DFT results

Co substituting for W at the (211) twin boundary in C11b WSi2, one impurity atom per 0.85 nm² | r²SCAN (remark: not checked against measurements) | energy of the solute at its most stable segregation site minus that on a substitutional site in bulk WSi2 -0.78 eV